[PET-OMAD-S (machine-learned potential)] Ta3Mo3ZnGe [R3], +0.8% uniaxial strain along [0001]: E_strained − E_unstrained = 0.627 meV atom⁻¹, uniaxial normal stress (compression negative) = 1.631 GPa
[PET-OMAD-S (machine-learned potential)] Al5PAs4 [R3m], +3% biaxial strain in the (0001) plane: E_strained − E_unstrained = 18.41 meV atom⁻¹, mean biaxial stress (tension positive) = 4.218 GPa
[bond-order (force field)] Cd4Se3Te [P3m1], +2.4% biaxial strain in the (0001) plane, other dimensions held: E_strained − E_unstrained = 10.87 meV atom⁻¹, mean biaxial stress (tension positive) = 2.350 GPa
[PBEsol] zinc-blende HgSe [F-43m], +3% biaxial strain in the (001) plane: E_strained − E_unstrained = 5.680 meV atom⁻¹, mean biaxial stress (tension positive) = 1.060 GPa
[EAM (force field)] Fe4CoPt5 [P4/mmm], -0.75% uniaxial strain along [100]: E_strained − E_unstrained = 0.365 meV atom⁻¹, uniaxial normal stress (compression negative) = -1.247 GPa
[Tersoff (force field)] Ge5Si3 [Cm], -4.5% biaxial strain in the (001) plane, other dimensions held: E_strained − E_unstrained = 61.70 meV atom⁻¹, mean biaxial stress (tension positive) = -11.16 GPa
[GFN1-xTB (tight binding)] Ge15Si [P3m1], +2.4% biaxial strain in the (0001) plane, other dimensions held: E_strained − E_unstrained = 13.44 meV atom⁻¹, mean biaxial stress (tension positive) = 3.452 GPa
[PBEsol] Mg2HgSeTe2 [I-4m2], +3.6% biaxial strain in the (001) plane: E_strained − E_unstrained = 8.052 meV atom⁻¹, mean biaxial stress (tension positive) = 1.120 GPa
[PBE] Mo2SSe3, 2D form, +3.2% uniaxial strain along a shortest lattice vector: E_strained − E_unstrained = 9.612 meV atom⁻¹, uniaxial stress (tension positive) = 3.003 N/m
[GFN1-xTB (tight binding)] NbW2MoSe8 [Pmm2], +2% uniaxial strain along [001]: E_strained − E_unstrained = 3.122 meV atom⁻¹, uniaxial normal stress (compression negative) = 2.613 GPa
[PBE+D3(BJ)] W4SSe7 [P3m1], -1% biaxial strain in the (0001) plane: E_strained − E_unstrained = 3.434 meV atom⁻¹, mean biaxial stress (tension positive) = -2.611 GPa
[PET-OMat-S+D3(BJ) (machine-learned potential)] WMoS2Se2 [P-6m2], -1% uniaxial strain along [1-100]: E_strained − E_unstrained = 1.119 meV atom⁻¹, uniaxial normal stress (compression negative) = -1.940 GPa
[PET-OMat-S (machine-learned potential)] NbMnFe4 [P-6m2], +3% biaxial strain in the (0001) plane, other dimensions held: E_strained − E_unstrained = 18.78 meV atom⁻¹, mean biaxial stress (tension positive) = 7.770 GPa
[PBEsol] TaNb5As2P4 [Imm2], +1% biaxial strain in the (001) plane, other dimensions held: E_strained − E_unstrained = 4.535 meV atom⁻¹, mean biaxial stress (tension positive) = 4.752 GPa
[rev-vdW-DF2] MoSTe [R3m], +1.2% biaxial strain in the (0001) plane: E_strained − E_unstrained = 3.785 meV atom⁻¹, mean biaxial stress (tension positive) = 2.284 GPa
[r²SCAN+rVV10] GeSiC2 [P-6m2], +1.5% biaxial strain in the (0001) plane: E_strained − E_unstrained = 13.56 meV atom⁻¹, mean biaxial stress (tension positive) = 9.341 GPa
[PET-OMAD-S (machine-learned potential)] SnGe3 [P-3m1], +4.5% biaxial strain in the (0001) plane, other dimensions held: E_strained − E_unstrained = 37.37 meV atom⁻¹, mean biaxial stress (tension positive) = 4.687 GPa
[PBE] Ba3HfTi2O9 [Pmm2], +2.4% biaxial strain in the (100) plane, other dimensions held: E_strained − E_unstrained = 13.03 meV atom⁻¹, mean biaxial stress (tension positive) = 6.169 GPa
[SevenNet-0 (machine-learned potential)] MgZn3O4 [Cm], +1% uniaxial strain along [001]: E_strained − E_unstrained = 0.435 meV atom⁻¹, uniaxial normal stress (compression negative) = 1.139 GPa
[SevenNet-0 (machine-learned potential)] In3PAsBi [Pm], -0.8% biaxial strain in the (001) plane: E_strained − E_unstrained = 0.677 meV atom⁻¹, mean biaxial stress (tension positive) = -0.429 GPa
[PET-OMAD-S (machine-learned potential)] YAl3O6 [C2/m], -1.2% biaxial strain in the (001) plane: E_strained − E_unstrained = 3.537 meV atom⁻¹, mean biaxial stress (tension positive) = -4.155 GPa
[PET-MAD-S 1.6 (machine-learned potential)] AgZn [P4/mmm], +1.5% shear strain between [110] and [001]: E_strained − E_unstrained = 0.651 meV atom⁻¹, shear stress = 0.900 GPa
[PBE] PtPdSi2 [Pmc21], -2% biaxial strain in the (001) plane: E_strained − E_unstrained = 9.982 meV atom⁻¹, mean biaxial stress (tension positive) = -5.024 GPa
[MACE-MPA-0 (machine-learned potential)] NiCu [Pmmn], +1.5% biaxial strain in the (001) plane, other dimensions held: E_strained − E_unstrained = 5.398 meV atom⁻¹, mean biaxial stress (tension positive) = 4.864 GPa